InGaZnO4 in a low-density amorphous state at 5.24 g/cm³, O atom (bonded to 1 In and 2 Ga; 2.97 Å from the defect) at an O vacancy holding two H (charge +2; as one H on metal and a hydroxyl; the missing O was bonded to 2 Ga and 1 Zn; nearest metals Ga at 1.7 Å, Ga at 1.9 Å, In at 4.0 Å, Ga at 4.0 Å and Zn at 4.2 Å) by DFT-r2SCAN (remark: such values missed their lab check; a learned potential made the glass) => ¹⁷O NMR quadrupolar coupling parameter C_Q 4.87 MHz, asymmetry η_Q of the quadrupole coupling tensor 0.69